First-principles data

* amorphous InGaZnO4 of low density (5.24 g/cm³), O atom (bonded to 1 In, 1 Ga and 1 Zn; 3.59 Å from the defect) at interstitial H (charge -1; as a hydroxyl; nearest metals Ga at 2.5 Å, In at 2.6 Å, Zn at 2.8 Å, In at 3.0 Å and In at 3.1 Å): LAK on r2SCAN geometries (remark: such values missed their lab check; a learned potential made the glass; metals trap two of the electrons, and in HSE06 such forms are almost never as stable as charge +1) ¹⁷O C_Q 4.51 MHz
* regular Si-Si bond near the SiO2/Si0.5Ge0.5(001) interface with Si0.5Ge0.5 strained to Si, 1.6 Å into the Si0.5Ge0.5 from interface 1, total charge 0, reaction: Si-Si + H2 → Si-H + H-Si: HSE06 + transition-state theory with a kT/h prefactor (remark: one path at one site in one model; not checked against measurements) log10 of the ZPE-corrected reverse rate constant in s⁻¹ at 125 °C -6.5, log10 of the ZPE-corrected reverse rate constant in s⁻¹ at 400 °C 1.7
* adsorbed SiHOH on Mo(321): rev-vdW-DF2 (remark: some starts fell apart, so it may be short-lived) minimum bond length from adsorbed-species silicon to surface molybdenum 2.55 Å, minimum bond length from adsorbed-species hydrogen to surface molybdenum 1.83 Å, length of the O–H bond in the adsorbed state 0.97 Å, length of the O–Si bond in the adsorbed state 1.68 Å, length of the Si–H bond in the adsorbed state 1.73 Å
* H interstitial near the amorphous Al2O3/amorphous InGaZn4O7 interface, 1.2 Å into the amorphous InGaZn4O7 from interface 1, bonded to 1 O at charge +1, bonded to 1 In at charge -1: HSE06 (remark: one site in one model; one charge is only metastable; its depth differs with its charge; this method missed its lab check; includes rebonding) offset ΔQ of the potential energy minima in the configuration coordinate diagram, +1/0 5.7 amu^½ Å
* amorphous SiO2 with 4.1×10¹⁴ OH/cm², reaction Hhfac → hfac* + H* (by O-H scission, opening one of the surface's Si-O bonds; Hhfac = hexafluoroacetylacetone (enol)), 1.45 nm² cell, gas at 10 Pa: transition-state theory on r2SCAN+rVV10 (remark: this method missed its lab check on sticking probabilities; one patch of a glass that a learned potential made; the slab has a lower form; with estimated vibrations) log10(A / s⁻¹) for the reaction from the adsorbed state at 250 °C 10.7, log10 of the first-order rate constant for reaction of the adsorbed species, in s⁻¹, at 250 °C 1.7
* subsurface interstitial P under the Ni-terminated δ-Ni2Si(100) surface, axes b < a < c, 1.9 P atoms/nm², most stable site up to 2.15 Å deep: rev-vdW-DF2 (remark: a host atom moved far off its site) height of P relative to the top atomic plane of the clean surface -1.51 Å, closest phosphorus–nickel contact distance 2.23 Å, closest phosphorus–silicon contact distance 2.37 Å, AIM atomic charge q_P -0.34 e
* N2 on N-terminated ε-TaN(10-11): optB88-vdW//rev-vdW-DF2 (remark: the same calculation in rev-vdW-DF2 missed its lab check on binding energies) ΔG of adsorption at 200 °C and a pressure of 10 Pa, harmonic adsorbate model -0.57 eV, ΔG of adsorption at 300 °C and a pressure of 10 Pa, harmonic adsorbate model -0.32 eV, ΔG of adsorption at 400 °C and a pressure of 10 Pa, harmonic adsorbate model -0.07 eV
* m-HfO2, point defect Mo_i, net spin 1 μB at charge +3 and 2 μB at charge +2, in a metastable form at charge +3: DD-r2SCAN (remark: such values missed their lab check) emission FWHM at 0 K for electron capture in charge state +3 0.53 eV
* unsupported 6-cation-layer slab model of the brookite TiO2 (100) surface, indexed on a 9.2 × 5.4 × 5.1 Å cell, with 1 × (O replaced by NH) on each face per 28 Å² cell: PBEsol on r2SCAN+rVV10 geometries (remark: not checked against measurements; sensitive to the arrangement of H) abs(E_vac(top face) − E_vac(bottom face)) 0.01 eV
* bare Ru(0001), MoO2Cl2 adsorbed on a full inhibitor layer of 3-hexyne (bound by hexyne → C6H9* + ½ H2; 3.2 per nm²), 1.57 nm² cell: transition-state theory on r2SCAN+rVV10 (remark: not checked against measurements; with estimated vibrations) Arrhenius activation energy Ea,des for desorption of the intact molecule, T = 400 °C 0.54 eV, lg(A/s⁻¹) for desorption of the undissociated molecule, T = 400 °C 16.4, log10(k_des/s⁻¹) for molecular desorption at 250 °C 11.2, log10(k_des/s⁻¹) for molecular desorption at 400 °C 12.4, log10(k_des/s⁻¹) for molecular desorption at 550 °C 13.1
* IrO3 adsorbed on Ir(211): r2SCAN+rVV10//rev-vdW-DF2 (remark: the same calculation in rev-vdW-DF2 missed its lab check on binding energies) ΔG of adsorption at 200 °C and a pressure of 10 Pa, harmonic adsorbate model -3.68 eV, ΔG of adsorption at 300 °C and a pressure of 10 Pa, harmonic adsorbate model -3.39 eV, ΔG of adsorption at 400 °C and a pressure of 10 Pa, harmonic adsorbate model -3.11 eV
* Pd/Si-terminated Fe2P-type Pd2Si(0001) with one adsorbed O atom per cell, cut with its top layer 1.75 Å above the next (Pd/Si) layer, termination variant 1, 145 Å² surface cell: PBEsol + Boltzmann transport (remark: the same calculation in r2SCAN missed its lab check on pure metals) diffuse scattering fraction 1 - p (0 for specular scattering) 0.309, one surface's contribution to (ρ − ρ0)d in a thick film 16.00 μΩ cm nm, diffuse scattering cross section per defect 35.9 Å², Δ(ρt) relative to the clean surface, per defect per nm² 18.60 μΩ cm nm
* the transition state for diffusion of C into the Al/Co-terminated CoAl(110) surface, 1.5 C atoms/nm², between its most stable site up to 2.15 Å deep and that 2.15 to 4.3 Å deep: rev-vdW-DF2 vibrational wavenumber of C in the frozen host (lower of two modes normal to the path) 674 cm-1, C vibrational frequency (higher of two transverse modes, frozen lattice) 793 cm-1
* LaAlO3 (amorphous), reaction La-O + H2O → La-OH + H-O of one molecule with one La-O bond, at one 2.5 Å bond picked for a low transition state, with the attacked La bonded to 6 O, and the leaving O to 1 Al and 3 La at angles of 91°, 111° and 141° to the bond, in the product: r2SCAN+rVV10 (remark: a learned potential made the glass; other bonds change too; the attacked bond doesn't fully break) net charge on the attacked La by Bader partitioning 2.18 e, AIM charge on the departing oxygen atom -1.35 e, Bader charge of the molecule-derived O -1.36 e, atoms-in-molecules (AIM) net charge of the transferred hydrogen 0.61 e
* a-InGaZnO (In:Ga:Zn = 1:2:1), Zn atom (neighbours O at 1.84, 1.92 and 1.93 Å; nearest metal Ga at 3.06 Å; 2.03 Å from the defect) at an O vacancy (charge +1; the missing O was bonded to 1 In, 1 Ga and 1 Zn; nearest metals Ga at 1.9 Å, Zn at 2.0 Å, In at 2.9 Å, Ga at 3.1 Å and Ga at 3.2 Å): r²SCAN (remark: not checked against measurements; a learned potential made the glass; the isotropic part lacks core polarization; this form is never the stable one in HSE06) a_iso(⁶⁷Zn) 40.9 MHz, principal ⁶⁷Zn HFCC (smallest in magnitude) 33.7 MHz, ⁶⁷Zn hyperfine tensor eigenvalue of second-largest magnitude 36.4 MHz, ⁶⁷Zn hyperfine coupling Azz (largest-magnitude principal value) 52.8 MHz
* the reaction RhCl(CO)* → Rh(CO)* + Cl* on Al/Rh-terminated RhAl(110): rev-vdW-DF2 (remark: this method missed its lab check) activation energy from the adsorbed reactant 0.57 eV